Calculations on TmCuGe (0001) (space group P6₃/mmc, no. 194) (terminated by a half layer of Tm over CuGe) with DFT-r2SCAN yield an outer atoms move out from slab middle (Tm) of -0.34 Å. Calculations on Li₄Nd₃Ge₄ (100) (space group Immm, no. 71) (terminated by Li₄Nd₃Ge₄ over Li₄Nd₃Ge₄) with DFT-r2SCAN yield an outer atoms move out from slab middle (Li) of 0.27 Å and an outer atoms move out from slab middle (Nd) of -0.17 Å. With r2SCAN+rVV10, we obtain for CdZnTe₂ (11-20) (space group P3m1, no. 156) (terminated by CdZnTe₂ over CdZnTe₂) an outer atoms move out from slab middle (Cd) of -0.48 Å and an outer atoms move out from slab middle (Zn) of -0.67 Å. Calculations on Sc₈CN₃ (0001) (space group R-3m, no. 166) (terminated by 4 Sc over CN₃) with DFT-r2SCAN yield an outer atoms move out from slab middle (Sc) of 0.01 Å. With DFT-r2SCAN, we obtain for SrCu₂GeS₄ (10-10) (space group P3₂21, no. 154) (terminated by S over S and Sr) an outer atoms move out from slab middle (S) of -0.40 Å. With DFT-r2SCAN, we obtain for Heusler Rh₂MnGe (110) (terminated by Rh₂MnGe over Rh₂MnGe) an outer atoms move out from slab middle (Rh) of -0.14 Å, an outer atoms move out from slab middle (Mn) of 0.18 Å and an outer atoms move out from slab middle (Ge) of 0.03 Å. Calculations on Co₅Ni₂ (001) (space group C2/m, no. 12) (terminated by Co over Ni, Co, Co and Co) with DFT-r2SCAN yield an outer atoms move out from slab middle (Co) of -0.15 Å. With r2SCAN+U, we obtain for monazite LaCrO₄ (011) (terminated by O over O and LaCr) an outer atoms move out from slab middle (O) of 0.01 Å. With DFT-r2SCAN, we obtain for LaIrIn₄ (112) (space group Cmcm, no. 63) (terminated by In over Ir) an outer atoms move out from slab middle (In) of 0.10 Å. Calculations on BaBi₂O₅ (010) (space group Cmcm, no. 63) (terminated by 2 O over Ba) with DFT-r2SCAN yield an outer atoms move out from slab middle (O) of -0.12 Å. With r2SCAN+rVV10, we obtain for Ag₂HgSiTe₂Se₂ (100) (space group C2, no. 5) (terminated by Ag over Te) an outer atoms move out from slab middle (Ag) of -1.31 Å. Calculations on the (010) surface of RbPSe6 (space group Pca21) (ending in Se over Se and 2 Se) with r2SCAN+rVV10 yield an outer atoms move out from slab middle (Se) of -0.07 Å.